Computed values

Within r2SCAN+rVV10, a-HfScAlOx (Hf:Sc:Al = 58:23:19) (remark: a learned potential made the glass; this method failed its lab check; its conductivities tend to be low) is found to have an Allen–Feldman thermal conductivity κ_AF at T = 600 K of 1.04 W/(m·K).
Within r2SCAN+rVV10, a-Zn-In-O (cation ratio Zn:In = 66:34) (remark: a learned potential made the glass; this method failed its lab check; its conductivities tend to be low) is found to have an Allen–Feldman thermal conductivity κ_AF at T = 100 K of 0.466 W/(m·K), an Allen–Feldman thermal conductivity κ_AF at T = 150 K of 0.595 W/(m·K), an Allen–Feldman thermal conductivity κ_AF at T = 200 K of 0.681 W/(m·K), an Allen–Feldman thermal conductivity κ_AF at T = 250 K of 0.738 W/(m·K), an Allen–Feldman thermal conductivity κ_AF at T = 400 K of 0.824 W/(m·K) and an Allen–Feldman thermal conductivity κ_AF at T = 500 K of 0.848 W/(m·K).
Within r2SCAN+rVV10, a-BSiAlOx (B:Si:Al = 70:16:14) (remark: a learned potential made the glass; the cells have voids; this method failed its lab check; its conductivities tend to be low) is found to have an Allen–Feldman thermal conductivity κ_AF at T = 100 K of 0.327 W/(m·K), an Allen–Feldman thermal conductivity κ_AF at T = 150 K of 0.441 W/(m·K), an Allen–Feldman thermal conductivity κ_AF at T = 200 K of 0.531 W/(m·K), an Allen–Feldman thermal conductivity κ_AF at T = 250 K of 0.605 W/(m·K), an Allen–Feldman thermal conductivity κ_AF at T = 400 K of 0.760 W/(m·K) and an Allen–Feldman thermal conductivity κ_AF at T = 500 K of 0.829 W/(m·K).
a-HfAlLaOx (Hf:Al:La = 67:18:15) was studied in r2SCAN+rVV10 (remark: a learned potential made the glass; this method failed its lab check; its conductivities tend to be low), where its Allen–Feldman thermal conductivity κ_AF at T = 100 K equals 0.392 W/(m·K), its Allen–Feldman thermal conductivity κ_AF at T = 150 K equals 0.542 W/(m·K), its Allen–Feldman thermal conductivity κ_AF at T = 200 K equals 0.659 W/(m·K), its Allen–Feldman thermal conductivity κ_AF at T = 250 K equals 0.744 W/(m·K), its Allen–Feldman thermal conductivity κ_AF at T = 400 K equals 0.883 W/(m·K) and its Allen–Feldman thermal conductivity κ_AF at T = 500 K equals 0.926 W/(m·K).
amorphous Ge26Si18Se37Te19 was studied in r2SCAN+rVV10 (remark: a learned potential made the glass; this method failed its lab check; its conductivities tend to be low), where its Allen–Feldman thermal conductivity κ_AF at T = 600 K equals 0.153 W/(m·K).
Within r2SCAN+rVV10, a-Si:H (38 at.% H, ρ = 1.868 g/cm³) (remark: a learned potential made the glass; this method failed its lab check; its conductivities tend to be low) is found to have an Allen–Feldman thermal conductivity κ_AF at T = 600 K of 0.531 W/(m·K).
a-Al-Mg-O-N (cation ratio Al:Mg = 53:47, N/(N+O) = 0.09) was studied in r2SCAN+rVV10 (remark: a learned potential made the glass; this method failed its lab check; its conductivities tend to be low), where its Allen–Feldman thermal conductivity κ_AF at T = 600 K equals 1.75 W/(m·K).
amorphous aluminum lanthanum oxide (Al0.8La0.2O1.5) was studied in r2SCAN+rVV10 (remark: a learned potential made the glass; this method failed its lab check; its conductivities tend to be low), where its Allen–Feldman thermal conductivity κ_AF at T = 100 K equals 0.427 W/(m·K), its Allen–Feldman thermal conductivity κ_AF at T = 150 K equals 0.649 W/(m·K), its Allen–Feldman thermal conductivity κ_AF at T = 200 K equals 0.818 W/(m·K), its Allen–Feldman thermal conductivity κ_AF at T = 250 K equals 0.941 W/(m·K), its Allen–Feldman thermal conductivity κ_AF at T = 400 K equals 1.15 W/(m·K) and its Allen–Feldman thermal conductivity κ_AF at T = 500 K equals 1.22 W/(m·K).
a-Si0.787N0.213:H (11 at.% H, ρ = 2.304 g/cm³) was studied in r2SCAN+rVV10 (remark: a learned potential made the glass; this method failed its lab check; its conductivities tend to be low), where its Allen–Feldman thermal conductivity κ_AF at T = 600 K equals 0.777 W/(m·K).
Within r2SCAN+rVV10, a-SiCN (atomic ratio Si:C:N = 33:55:12, ρ = 2.682 g/cm³) (remark: a learned potential made the glass; this method failed its lab check; its conductivities tend to be low) is found to have an Allen–Feldman thermal conductivity κ_AF at T = 100 K of 0.466 W/(m·K), an Allen–Feldman thermal conductivity κ_AF at T = 150 K of 0.753 W/(m·K), an Allen–Feldman thermal conductivity κ_AF at T = 200 K of 0.965 W/(m·K), an Allen–Feldman thermal conductivity κ_AF at T = 250 K of 1.11 W/(m·K), an Allen–Feldman thermal conductivity κ_AF at T = 400 K of 1.35 W/(m·K) and an Allen–Feldman thermal conductivity κ_AF at T = 500 K of 1.43 W/(m·K).
amorphous zirconium silicon hafnium oxide (Si/(Zr+Si+Hf) = 0.35, Hf/(Zr+Si+Hf) = 0.14) was studied in r2SCAN+rVV10 (remark: a learned potential made the glass; this method failed its lab check; its conductivities tend to be low), where its Allen–Feldman thermal conductivity κ_AF at T = 100 K equals 0.392 W/(m·K), its Allen–Feldman thermal conductivity κ_AF at T = 150 K equals 0.543 W/(m·K), its Allen–Feldman thermal conductivity κ_AF at T = 200 K equals 0.651 W/(m·K), its Allen–Feldman thermal conductivity κ_AF at T = 250 K equals 0.729 W/(m·K), its Allen–Feldman thermal conductivity κ_AF at T = 400 K equals 0.861 W/(m·K) and its Allen–Feldman thermal conductivity κ_AF at T = 500 K equals 0.904 W/(m·K).
Within r2SCAN+rVV10, a-In–Ge–Te–Se (13 at.% In, 48 at.% Ge, 12 at.% Te and 27 at.% Se) (remark: a learned potential made the glass; this method failed its lab check; its conductivities tend to be low) is found to have an Allen–Feldman thermal conductivity κ_AF at T = 600 K of 0.212 W/(m·K).
a-Hf-La-O-N (cation ratio Hf:La = 79:21, N/(N+O) = 0.07) was studied in r2SCAN+rVV10 (remark: a learned potential made the glass; this method failed its lab check; its conductivities tend to be low), where its Allen–Feldman thermal conductivity κ_AF at T = 100 K equals 0.397 W/(m·K), its Allen–Feldman thermal conductivity κ_AF at T = 150 K equals 0.534 W/(m·K), its Allen–Feldman thermal conductivity κ_AF at T = 200 K equals 0.636 W/(m·K), its Allen–Feldman thermal conductivity κ_AF at T = 250 K equals 0.708 W/(m·K), its Allen–Feldman thermal conductivity κ_AF at T = 400 K equals 0.823 W/(m·K) and its Allen–Feldman thermal conductivity κ_AF at T = 500 K equals 0.858 W/(m·K).
amorphous Ba45Te55 oxide was studied in r2SCAN+rVV10 (remark: a learned potential made the glass; this method failed its lab check; its conductivities tend to be low), where its Allen–Feldman thermal conductivity κ_AF at T = 100 K equals 0.269 W/(m·K), its Allen–Feldman thermal conductivity κ_AF at T = 150 K equals 0.311 W/(m·K), its Allen–Feldman thermal conductivity κ_AF at T = 200 K equals 0.337 W/(m·K), its Allen–Feldman thermal conductivity κ_AF at T = 250 K equals 0.356 W/(m·K), its Allen–Feldman thermal conductivity κ_AF at T = 400 K equals 0.387 W/(m·K) and its Allen–Feldman thermal conductivity κ_AF at T = 500 K equals 0.396 W/(m·K).
Within r2SCAN+rVV10, a-TaBiTeOx (Ta:Bi:Te = 36:14:50) (remark: a learned potential made the glass; this method failed its lab check; its conductivities tend to be low) is found to have an Allen–Feldman thermal conductivity κ_AF at T = 100 K of 0.306 W/(m·K), an Allen–Feldman thermal conductivity κ_AF at T = 150 K of 0.405 W/(m·K), an Allen–Feldman thermal conductivity κ_AF at T = 200 K of 0.476 W/(m·K), an Allen–Feldman thermal conductivity κ_AF at T = 250 K of 0.528 W/(m·K), an Allen–Feldman thermal conductivity κ_AF at T = 400 K of 0.614 W/(m·K) and an Allen–Feldman thermal conductivity κ_AF at T = 500 K of 0.641 W/(m·K).
amorphous tantalum titanium silicon oxide (Ti/(Ta+Ti+Si) = 0.17, Si/(Ta+Ti+Si) = 0.05) was studied in r2SCAN+rVV10 (remark: a learned potential made the glass; this method failed its lab check; its conductivities tend to be low), where its Allen–Feldman thermal conductivity κ_AF at T = 100 K equals 0.365 W/(m·K), its Allen–Feldman thermal conductivity κ_AF at T = 150 K equals 0.491 W/(m·K), its Allen–Feldman thermal conductivity κ_AF at T = 200 K equals 0.581 W/(m·K), its Allen–Feldman thermal conductivity κ_AF at T = 250 K equals 0.648 W/(m·K), its Allen–Feldman thermal conductivity κ_AF at T = 400 K equals 0.765 W/(m·K) and its Allen–Feldman thermal conductivity κ_AF at T = 500 K equals 0.805 W/(m·K).